DFT results

r²SCAN+D3(BJ) run on C10Br8 in P21/c (remark: without LO-TO splitting) finished: maximum zone-center phonon frequency (no LO-TO splitting) = 1529 cm^-1
MACE-MPA-0 (machine-learned potential) run on intermetallic Sc4PtPd2Zn in R-3m finished: bulk modulus B0 = 95 GPa
LDA run on intermetallic MnPd2 in Fmmm finished: average DOS within approximately ±0.4 eV of the Fermi level = 0.641 states/eV per atom, largest single-site spin moment (m_max) = 3.470 μ_B [measured: MnPd2 (orthorhombic, Pnma): ordered moment 4 μB (powder, for Mn, sample with 32 at% Mn, neutron diffraction)]
PET-OMat-S (machine-learned potential) run on NaIn4I5 in R-3m finished: atomic volume = 42.0 Å3/atom
r2SCAN run on intermetallic Mg3PdAu5Zn3 in Imm2, under uniaxial strain of +1.5% in the [100] direction finished: atomic volume = 16.2 Å3/atom
SevenNet-l3i5+D3(BJ) (machine-learned potential) run on yttrium lutetium oxide (YLuO3) in R-3c finished: E_form = -3.55 eV per atom
TASK run on AlIn2GaP3Sb in Pm, under biaxial strain of +1.6% in the (001) plane finished: computed electronic band gap = 1.36 eV
r²SCAN+rVV10 run on HfPt2Se5Te in P3m1, under biaxial strain of -1.5% in the (0001) plane (remark: doubtful: the average over energy may be far from the value at the Fermi level itself, and can even change the other way) finished: average DOS within approximately ±0.2 eV of the Fermi level = 0.105 states/eV per atom
r2SCAN run on lanthanum aluminum silicide (La2AlSi2) in Immm, in the Sc2AlSi2 lattice finished: average DOS within approximately ±0.2 eV of the Fermi level = 0.475 states/eV per atom
PBEsol run on SrCaSnGeSe4 in P-1 (remark: doubtful: it relaxed to a cell whose proportions differ from the given one's by over 8%) finished: harmonic average of the effective mass of holes over crystal directions = 0.458 mₑ, relative energy vs. P2/m ordering = -13.85 meV/atom
PBEsol+DMFT run on Mn9Cd3CN2 in P-3m1 finished: highest long-lived on-site d-electron moment in the paramagnetic (PM) phase = 3.316 μ_B, max. instantaneous d moment = 3.515 μ_B
PET-OMat-S (machine-learned potential) run on UCd2P2O10 in C2/m (remark: without LO-TO splitting) finished: maximum zone-center phonon frequency (no LO-TO splitting) = 1021 cm^-1
PBEsol+D3(BJ) run on NaAlTe2 in I-42d, on the lattice of AgAlTe2 finished: computed electronic band gap = 2.58 eV
SevenNet-0 (machine-learned potential) run on FeCo5Ga2 in I4/mmm, -1% uniaxial strain along [100] finished: ΔE vs. the undeformed cell = 0.645 meV/atom, tension-positive uniaxial stress = -1.759 GPa
MACE-MPA-0+D3(BJ) (machine-learned potential) run on magnesium cadmium zinc telluride (Mg3Cd2ZnTe6) in P3m1 finished: E_form = -0.58 eV per atom
SevenNet-l3i5 (machine-learned potential) run on intermetallic FePtPdCo in I-4m2 finished: lowest ω_opt(Γ) (< 0 if imaginary) = -105.9 cm^-1
SevenNet-0 (machine-learned potential) run on MgScAlTe4 in I-4 finished: atomic volume = 35.0 Å3/atom
r2SCAN run on intermetallic PtNi6Cu in P4/mmm finished: E_form = -0.02 eV per atom
r2SCAN run on PtPdHgIn in Pmmm finished: computed electronic band gap = 0.00 eV
HSE06 run on intermetallic Sr2IrPt3In4 in P-4m2, at 6 gigapascals finished: computed electronic band gap = 0.00 eV
PET-MAD-S 1.6 (machine-learned potential) run on cubic BaMoO3 finished: VRH shear modulus G = 89.77 GPa, Young's modulus (Voigt–Reuss–Hill average) = 228.2 GPa, elastic stiffness constant C11 = 290.5 GPa, elastic stiffness constant C12 = 103.8 GPa, elastic stiffness constant C44 = 87.46 GPa, isotropic Poisson ratio (VRH) = 0.271 [measured: shear modulus 94 GPa (cubic perovskite)]
r2SCAN run on NaBiS2 in Cm finished: me* = 0.65 mₑ
PET-OMat-S (machine-learned potential) run on ordered Ge0.3Si0.7 in Cm finished: elastic-constant Debye temperature TD = 496.3 K
r²SCAN-L run on intermetallic CoAg in R-3m, under biaxial strain of -0.8% in the (0001) plane finished: average DOS within approximately ±0.2 eV of the Fermi level = 0.625 states/eV per atom, Fermi velocity averaged over the Fermi surface = 4.853 10⁵ m/s, spin polarization near the Fermi level = -56.59 %, largest single-site spin moment (m_max) = 1.834 μ_B